Calculated properties

formula  system  functional  remark  net Si GPC at 100 °C [atoms/nm²]  net Ti GPC at 100 °C [atoms/nm²]  net Si GPC at 200 °C [atoms/nm²]  net Ti GPC at 200 °C [atoms/nm²]
thermal TiF4/SiH4 ALD of TiSi2 on C54-TiSi2(131) with Si/Ti termination (a < b < c setting)  doses: 10 Pa for 2 s then 100 Pa for 10 s, with 5 s purges  a mean-field microkinetic model on rev-vdW-DF2 (worse than guessing on published processes)  this model missed its lab check; some by-products' volatility is assumed; saturation is unsure, as dense layers rebuild the surface; no growth of TiSi2; that may be false, as this functional puts deposition too far uphill  0.00  0.00  0.00  0.00